Calculated properties

Within r2SCAN, Mn at the Cu position (next to 8 Cu and 4 Ni) in Cu3Ni (P4/mmm) (1 in every 24 substituted) is found to have an energy of substitution of -0.45 eV. I at the Se position in Se2Te4W3 (P-6m2) (1 in every 8 substituted) was studied in r2SCAN (remark: doubtful: it includes the strain energy of another functional's geometry), where its energy of substitution equals 1.79 eV. Within PET-OMat-S (machine-learned potential), Hg at the Al position (next to 12 Al) in AgAl4Cu2 (R-3m) (1 in every 16 substituted) is found to have an energy of substitution of 0.79 eV. Within N12, P substituting for Se (site 1 of 7) in Cd5Zn2Se7 (Cm) (1 in 21) (remark: doubtful: it includes the strain energy of another functional's geometry) is found to have an energy of substitution of 1.99 eV. Within PBEsol, W at the Sb position (site 2 of 2) in trigonal GST147 (1 in every 16 substituted) (remark: doubtful: it includes the strain energy of another functional's geometry) is found to have an energy of substitution of 2.21 eV. Within PBEsol, Hg substituting for Zn in Cs3ZnH5 (I4/mcm) (1 in 4) is found to have an energy of substitution of 0.60 eV. Within HSE06, Rh substituting for Co in YCo2AlC (Cmcm) (1 in 12) is found to have an energy of substitution of -1.56 eV. Within PBEsol, Mn at the Hf position in ordered HfGa0.5Al1.5 (R-3m) (1 in every 8 substituted) is found to have an energy of substitution of 1.94 eV. Cu at the Ni position in NiPt3 (Pmmm) (1 in every 8 substituted) was studied in PBEsol, where its energy of substitution equals -0.11 eV. Within PBEsol, Ge at the Cu position in 3R beta-CCuNS (1 in every 16 substituted) is found to have an energy of substitution of 2.64 eV. Within PET-OMat-S (machine-learned potential), Gd at the Ti position in CsCl-type RuTi (1 in every 16 substituted) is found to have an energy of substitution of 2.19 eV. Ga at the Al position in AlBP2 (Pmn21) (1 in every 8 substituted) was studied in r2SCAN, where its energy of substitution equals 0.34 eV. Ni at the Ir position in IrLa2Pd (Fm-3m) (1 in every 8 substituted) was studied in PBEsol, where its energy of substitution equals 0.78 eV. Ag at the Zn position (next to 4 Pt and 4 Zn) in PtZn2Zr (F-43m) (1 in every 16 substituted) was studied in PBEsol, where its energy of substitution equals 0.62 eV. Si at the Al position (next to 8 Al and 4 Zr) in Al5Ti2Zr (I4/mmm) (1 in every 25 substituted) was studied in r2SCAN+SOC, where its energy of substitution equals 0.19 eV. Within optPBE-vdW, Sr substituting for Ca in Ca2CoTeO6 (P21/c) (1 in 8) (remark: doubtful: it includes the strain energy of another functional's geometry) is found to have an energy of substitution of 0.30 eV. Within SevenNet-0 (machine-learned potential), Ag at the Cr position in C11b AlCr2 (I4/mmm) (1 in every 18 substituted) is found to have an energy of substitution of 1.60 eV. Cd substituting for In (site 1 of 2) in Y9In3O2 (P-3m1) (1 in 6) was studied in PET-MAD-S 1.6 (machine-learned potential), where its energy of substitution equals 0.86 eV. Zn at the Al position (8-fold site) in Al3Co2Nb (P4/mmm) (1 in every 12 substituted) was studied in PET-OMAD-S (machine-learned potential), where its energy of substitution equals 1.05 eV. Co substituting for Rh in RhSn (P-3m1) (1 in 18) was studied in PBEsol, where its energy of substitution equals 0.87 eV. Sn at the Te position in TlSe-type In0.5Ga0.5Te (1 in every 16 substituted) was studied in AM05 (remark: doubtful: it includes the strain energy of another functional's geometry), where its energy of substitution equals 1.32 eV. Pb at the Al position in AlCoGa4 (I4/mcm) (1 in every 4 substituted) was studied in r2SCAN+SOC (remark: doubtful: it includes the strain energy of another functional's geometry), where its energy of substitution equals 1.66 eV. Within r2SCAN+rVV10, Te at the Cl position in teepleite (BClH4Na2O4) (1 in every 4 substituted) is found to have an energy of substitution of 4.58 eV. Cr at the Co position in cobalt distannide (CoSn2) (I4/mcm) (1 in every 8 substituted) was studied in r2SCAN (remark: doubtful: the cells may be in different spin or electronic states, so their differences needn't come from the stated change), where its energy of substitution equals -0.02 eV.